First-principles data

AgPt3B (space group P6/mmm) was studied in DFT (PBEsol), where its volume per atom equals 14 Å³/atom.